Calculated properties

According to DFT-PBEsol, a sheet of 3R-NbSe2 (space group R3m) (2 layers) has an electronic density of states near the Fermi level (within about 0.2 eV) of 0.867 states/eV per atom.

At the DFT-PBEsol level, a (11-20)-oriented Pd1 Si1 Ti4 surface (space group P-6m2) (4.5 Å slab) shows an electronic density of states near the Fermi level (within about 0.2 eV) of 1.905 states/eV per atom.

At the WC level, a (11-20)-oriented C1 Ga2 O1 surface (space group P3m1) (8.3 Å slab) (remark: doubtful) shows an electronic density of states near the Fermi level (within about 0.2 eV) of 0.091 states/eV per atom.

At the DFT (LDA) level, a nanosheet of Hf1 Se1 Te1 (space group Cm) (layer count 2) shows an electronic density of states near the Fermi level (within about 0.2 eV) of 0.194 states/eV per atom.

At the DFT-PBE level, a (11-20) surface slab of C1 Hf1 W1 (~8 Å thick, outermost Hf replaced by V) shows an electronic density of states near the Fermi level (within about 0.2 eV) of 0.744 states/eV per atom, a degree of spin polarisation around EF of -3.94 % and a maximum local spin moment of 0.764 μB.

At the DFT-PBE level, tungsten diphosphide (space group Cmc21) shows an electronic density of states near the Fermi level (within about 0.2 eV) of 0.184 states/eV per atom.

According to DFT-r2SCAN, a nanosheet of 1T-titanium diselenide (space group P-3m1) (layer count 2) has an electronic density of states near the Fermi level (within about 0.2 eV) of 0.236 states/eV per atom.

At the r2SCAN+D3(BJ) level, Ga1 Sb1 Se2 Te1 (space group C2/m) shows an electronic density of states near the Fermi level (within about 0.2 eV) of 0.278 states/eV per atom.

According to DFT (LDA), a (100) surface slab of aluminum antimonide (~14 Å thick, outermost Sb replaced by P) (remark: doubtful) has an electronic density of states near the Fermi level (within about 0.2 eV) of 0.539 states/eV per atom.

According to LDA (VWN), fcc copper has an electronic density of states near the Fermi level (within about 0.2 eV) of 0.295 states/eV per atom and an average Fermi velocity of 11.00 10⁵ m/s.

At the AM05 level, a (001)-oriented body-centered cubic potassium surface (10.4 Å slab) (remark: doubtful) shows an electronic density of states near the Fermi level (within about 0.2 eV) of 1.069 states/eV per atom.

At the DFT-PBE level, NdO (space group Fm-3m) (remark: doubtful) shows an electronic density of states near the Fermi level (within about 0.2 eV) of 1.351 states/eV per atom and a degree of spin polarisation around EF of 80.63 %.